Q: What does DFT (LDA) give for a Vac$_{\mathrm{N}}^{0}$ center (site 2 of 7) in Ga$_{4}$Al$_{4}$N$_{7}$As [Cm] (32-atom cell)?
A: The electronic DOS in a window of about ±0.4 eV centered on the Fermi energy is 0.081 states/eV per atom.

Q: What does DFT-HSE06 give for an Au$_{\mathrm{Sc}}^{0}$ center (next to 8 Au) in intermetallic Sc$_{4}$PtAu$_{3}$ [Pmmm] (32-atom cell)?
A: The electronic DOS in a window of about ±0.4 eV centered on the Fermi energy is 0.455 states/eV per atom.

Q: What does DFT-PBEsol give for a Vac$_{\mathrm{Mg}}^{0}$ center in intermetallic MgLaScIn [F$\bar{4}$3m] (32-atom cell)?
A: The electronic DOS in a window of about ±0.4 eV centered on the Fermi energy is 0.855 states/eV per atom.

Task: estimate the HISS result for a Ga$_{\mathrm{Au}}$ center in V$_{4}$AuC$_{3}$ (vanadium gold carbide) [P6$_{3}$/mmc] (16.7% Ga).
Answer: electronic DOS in a window of about ±0.4 eV centered on the Fermi energy 0.401 states/eV per atom